Simulation summary

We ran PBEsol on rescaled r2SCAN geometries (VASP) on Sn substituting for Ge at the (111) coherent twin boundary in Ge (germanium) [Fd3̄m] (charge 0, relative to its site in the bulk) (remark: not checked against measurements) and found that its site energy (1.2 Å from the fault's middle, in hexagonal stacking) is -0.027 eV and its site energy (2.1 Å from the fault's middle, in cubic stacking) is -0.012 eV.
We ran PBEsol on rescaled r2SCAN geometries (VASP) on the In-on-Si substitutional defect at the (0001)-plane I3 (T2) SF in Si (silicon) [P6₃/mmc] (charge -1, relative to its site in the bulk) (remark: not checked against measurements) and found that its site energy (1.2 Å from the fault's middle, in hexagonal stacking) is 0.022 eV and its site energy (2.0 Å from the fault's middle, in cubic stacking) is 0.060 eV.
When Tl substituting for Ga at an intrinsic stacking fault (ISF) on (111) in GaP (gallium phosphide) [F4̄3m] (charge 0, relative to its site in the bulk) is calculated with PBEsol on rescaled r2SCAN geometries (VASP) (remark: not checked against measurements), the site energy (0.4 Å from the fault's middle towards the cation face, in hexagonal stacking) is -0.032 eV and the site energy (2.8 Å from the fault's middle towards the anion face, in hexagonal stacking) is -0.026 eV.
We ran r2SCAN (VASP) on P on C's site at the single Shockley stacking fault (3,1) on (0001) in SiC [P63mc] (4H polytype, Zhdanov numbers counted towards the Si face, charge +1, relative to its cubic site in the bulk on the polar fault's lower-energy side) (remark: not checked against measurements; uncertain by about 0.005 eV from the potential step across the fault) and found that its site energy (0.9 Å from the fault's middle towards the cation face, in cubic stacking) is 0.097 eV, its site energy (1.6 Å from the fault's middle towards the anion face, in cubic stacking) is 0.011 eV, its site energy (3.5 Å from the fault's middle towards the cation face, in hexagonal stacking) is 0.081 eV, its site energy (4.1 Å from the fault's middle towards the anion face, in hexagonal stacking) is 0.019 eV and its site energy (14.2 Å from the fault's middle towards the anion face, in hexagonal stacking) is 0.014 eV.
We ran PBEsol on rescaled r2SCAN geometries (VASP) on Cu interstitial at the (111) CTB in GaAs (gallium arsenide) [F4̄3m] (a rotation twin, charge +1, relative to its lowest site in the bulk on the polar fault's lower-energy side) (remark: not checked against measurements; uncertain by about 0.005 eV from the potential step across the fault) and found that its site energy (1.5 Å from the fault's middle towards the cation face, beside 3 As and 3 Ga) is 0.001 eV.
When W substituting for Al at an intrinsic stacking fault (ISF) on (111) in Al (aluminum) [Fm3̄m] (relative to its site in the bulk) is calculated with PBEsol on rescaled r2SCAN geometries (VASP) (remark: not checked against measurements; a relaxation didn't converge; the reference site may not be converged), the site energy (1.2 Å from the fault's middle, in hexagonal stacking) is 0.022 eV, the site energy (3.5 Å from the fault's middle, in cubic stacking) is 0.108 eV and the site energy (5.8 Å from the fault's middle, in cubic stacking) is -0.066 eV.